First-principles data

Q: What does r²SCAN give for Li2HgGeF8 (C2/m, no. 12)?
A: The E(VB) − E(VB−1) is 1.13 eV.

Q: What does r²SCAN give for La2MgPt3Si4 (P-4m2, no. 115)?
A: The imaginary dielectric function ε_2 (interband only) at 0.5 eV is 51, the imaginary dielectric function ε_2 (interband only) at 0.75 eV is 26, the imaginary dielectric function ε_2 (interband only) at 1 eV is 19, the imaginary dielectric function ε_2 (interband only) at 1.25 eV is 16, the imaginary dielectric function ε_2 (interband only) at 1.5 eV is 14 and the imaginary dielectric function ε_2 (interband only) at 2 eV is 14.